{"compound": "MgRu2Te5 (magnesium ruthenium telluride)", "space_group": "P21/c", "system": "non-spin-polarized", "method": "DFT-r2SCAN", "E_f [eV per atom]": -0.5}